AlSiAsO6 (P42nm) / DD-r²SCANH with spin-orbit coupling / excess of the least direct gap over the band gap by DD-r2SCANH 0.00 eV
Y2Mo3O12 (C2/c, monoclinic) / DD-r²SCANH with spin-orbit coupling / excess of the least direct gap over the band gap by DD-r2SCANH 0.05 eV